DFT results

## hBN with C on B(1,1) N(0,0) N(1,0) and O on N(0,1) at (+3, +3)% strain
r²SCAN Berry phase and orbital centroids results
Stark dipole moment: 3.35 D